compound & symmetry & system & functional & remark & calculated Eg [eV] \\
\hline
Mn2Ga2AlIn & Amm2 & - & GGA-PBEsol & - & 0.0 \\
calcium palladium platinum germanide CaPdPtGe2 & I-4m2 & (100) facet, 6.4 Å film & HSE12s+SOC & - & 0.0 \\
SrAs2O6(10-11) & P6_3/mcm & 7.9 Å film & HSE & - & 5.0 \\
IrSbS & Pca21 & (100) surface, 12.1 Å film & HISS & - & 1.1 \\
InAl4As3Sb2 & Imm2 & - & r²SCAN & - & 1.3 \\
lutetium indium iodide LuInI6 & C2 & sheet, 1 layer & HSE06+D3 & - & 2.8 \\
intermetallic Mg5Pd4Ni(101) & P4/mmm & 11.8 Å film & r²SCAN & - & 0.0 \\
intermetallic Ag3InGa3(0001) & P6_3/mmc & 7.1 Å film & r²SCAN & - & 0.0 \\
MnGeO3 & C2/c & (001) surface, 5.2 Å film & HSE & not the ground state & 2.9 \\
intermetallic Zn3Ga5 & R-3m & - & DFT-LDA & - & 0.0 \\
Ba2Ag2S2Se & C2/m & - & HSE & - & 2.0 \\
bismuth aluminum oxide BiAlO3 & Pcca & (001) facet, 9.8 Å film & HISS+SOC & - & 3.0 \\
beryllium mercury telluride BeHg3Te4 & I-42m & - & HSE & - & 0.8 \\
intermetallic Ti3Ir2In3(10-10) & P-62m & 6.3 Å film & HSE & - & 0.0 \\
lanthanum nickel silicide LaNiSi2 & - & (11-20) film, about 8 Å thick (on the ordered crystal's own axes) & GGA-PBEsol & - & 0.0 \\
Mn3FeCoPd2Ni & C2/m & - & HSE & - & 0.0 \\
intermetallic Sc4ZrTaCo6 & I4/mmm & - & r²SCAN+rVV10 & - & 0.0 \\
Ti4Ge2AlPb & P2/m & - & BEEF-vdW & - & 0.0 \\
In2AlAs2Sb & Cm & - & HSE12 & - & 1.0 \\
Ge3O4 & - & (010) film, about 12 Å thick, with S for the outermost O & HSE & - & 1.7 \\
Sc2HfCu & - & (110) film, about 9 Å thick (on the ordered crystal's own axes), with Mn for the outermost Cu & HSE & - & 0.0 \\
hafnium tantalum carbide HfTaC2 & P4/nmm & (100) facet, 6.4 Å film & HSE12s & - & 0.0 \\
intermetallic AuCuSn2(11-20) & R-3 & 11.0 Å film & HSE12s & - & 0.0 \\
intermetallic Ba3Pd3Cu & - & (001) film, about 15 Å thick (on the ordered crystal's own axes), with Au for the outermost Pd & r²SCAN & - & 0.0 \\